We ran r²SCAN on r²SCAN+rVV10 geometries on an S atom (in SH; bonded to H, and to Hf of the surface) of reacted H2S (split into SH (on Hf) and H (on O)) on bare monoclinic HfO2(-111) (coverage 0.76 per nm²) (remark: other products may be lower) and found that its Bader charge of S (ground state) is -0.60 e, its Bader charge of S (with the core hole, counting its charge) is -0.34 e and its adsorbate's gain of Bader electrons with the core hole (which overstates the charge transfer) is 0.30. We ran r2SCAN meta-GGA on a vacancy of S next to a vacancy of W in 2H-WS2 in P63/mmc (2H polytype, at the measured lattice, charge 0) and found that its Bader charge of S (one atom 0.1 Å from the defect's centre) is -0.62 e, its Bader charge of W (mean over 2 atoms 2.2 Å from the defect's centre) is 1.33 e, its Bader charge of S (mean over 4 atoms 3.1 Å from the defect's centre) is -0.61 e, its Bader charge of S (mean over 4 atoms 3.5 Å from the defect's centre) is -0.69 e, its Bader charge of S (mean over 4 atoms 4.0 Å from the defect's centre) is -0.67 e and its Bader charge of W (one atom 4.2 Å from the defect's centre) is 1.48 e.